Computed values

| formula | symmetry | system | theory | remark | result |
|---|---|---|---|---|---|
| WCo | P63/mmc | - | r2SCAN meta-GGA | - | density 15.59 g/cm³; energy above competing phases 137 meV/atom; cohesive energy 6.21 eV/atom; states at Fermi level 0.53 per eV per atom |
| Pr-Pd-Sn compound Pr2PdSn6 | Cmmm, orthorhombic | interstitial H | r2SCAN meta-GGA | in a cell of 18 atoms | binding energy of one added H atom -0.30 eV; volume that one added H atom takes up 1.7 Å³ |
| niobium tungsten silicide Nb2WSi2 | P4/mbm, tetragonal | interstitial O | r2SCAN meta-GGA | - | binding energy of one added O atom 1.48 eV; volume that one added O atom takes up 6.9 Å³; change of the cell's net moment with one O atom added 0.00 μB |
| MnAl2B | Pmmm | - | r2SCAN meta-GGA | - | formation energy -0.2 eV/atom |
| strontium scandium oxide Sr2Sc2O5 | Cmcm, orthorhombic | - | PBE0 | - | formation energy -3.3 eV/atom |
| NaScSi2O6 | C2/c, monoclinic | (110) slab | r2SCAN meta-GGA | - | adsorption energy of whole CH4 in r2SCAN -0.18 eV |
| CuGaCOCl4 | P-1, triclinic | (20-1) slab | r2SCAN+rVV10 | perhaps lowered by a distortion | surface energy 0.4 J/m2 |
| copper vanadium iodide Cu2VI5 | Cm, monoclinic | - | r2SCAN meta-GGA | - | density 5.37 g/cm³; energy above competing phases 33 meV/atom; cohesive energy 2.78 eV/atom; states at Fermi level 0.61 per eV per atom |